| Crystal | Symmetry | Case | Functional | Remark | Result |
|---|---|---|---|---|---|
| Pd3Au8 | C2/m | Ag substituting for Au (site 3 of 4), 1 in 24 | MACE-MPA-0 (machine-learned potential) | - | substitution energy E_sub -0.05 eV |
| Cd3Hg2Se5 | R3m | - | HSE06 | - | mean atomic volume 29.2 Å³/atom |
| MnAu14Ge | Amm2 | - | PBEsol+DMFT | - | largest local d moment surviving at long times in the paramagnet 3.920 μ_B; largest unscreened (instantaneous) d-shell local moment 4.004 μ_B |
| MnCo2 | Cmcm | - | MEAM (force field) | - | minimum optical phonon frequency ω_min at the Γ point (imaginary modes negative) 115.1 1/cm |
| Nb5B2P | I4/mcm | - | r2SCAN+SOC | - | average DOS within approximately ±0.4 eV of the Fermi level 0.261 states/eV per atom |
| InGa4Al2P7 | R3m | neutral point defect In_P (site 3 of 7), relative to the pure elements, supercell of 42 atoms | r2SCAN+D4 | doubtful: it includes the strain energy of another functional's geometry | defect formation energy 4.23 eV |
| Zr3Mn2Au | P4/mmm | neutral point defect V_Zr (14-fold site), calculated in a cell of 24 atoms | PBEsol+DMFT | - | largest local d moment surviving at long times in the paramagnet 1.772 μ_B; largest unscreened (instantaneous) d-shell local moment 2.582 μ_B |
| Ga2AlPAs2 | Imm2 | - | HLE16 | - | CBM effective mass 0.11 m_e |
| Sr2In3Bi2 | C2/m | - | PBEsol | - | mean atomic volume 31.1 Å³/atom |
| K2PtCl6-type Rb2ZrCl6 | - | neutral point defect V_Rb, calculated in a cell of 36 atoms | r2SCAN+D3(BJ) | - | largest atomic spin magnetic moment 0.041 μ_B |
| BaAu2Sn | P63/mmc | - | HSE06 | - | bulk modulus B 49 GPa |
| Sr2IrGe | R3m | point defect Ni_Ir, with 25% nickel | r2SCAN | doubtful | cell parameter along the c axis 24.83 Å |
| CaNi4O8 | R-3m | point defect Sb_Ni (site 2 of 2), substitution level 1/8 | BEEF-vdW | - | average DOS within approximately ±0.4 eV of the Fermi level 0.454 states/eV per atom; spin polarization near EF 29.70 %; net magnetic moment of the simulation cell (spin only) 4.871 μ_B; largest atomic spin magnetic moment 1.510 μ_B |
| V6RhCu | Pm-3 | neutral antisite vanadium on the copper sublattice, relative to the pure elements, supercell of 32 atoms | r2SCAN | - | defect formation energy -0.51 eV |
| MgCd5Te6 | P-4m2 | point defect P_Te (site 1 of 3), substitution level 1/12 | PBEsol | doubtful | net magnetic moment of the simulation cell (spin only) 0.390 μ_B; largest atomic spin magnetic moment 0.057 μ_B |
| Zr2Ti2CrN5 | I4/mmm | (110) slab, 4.4 Å thick film | PBEsol+DMFT | - | largest local d moment surviving at long times in the paramagnet 3.851 μ_B; largest unscreened (instantaneous) d-shell local moment 3.993 μ_B |